Within PBEsol, NiCd<sub>3</sub> in Pm-3m is found to have a density of states within about 0.4 eV of the Fermi level of 0.449 states/eV per atom.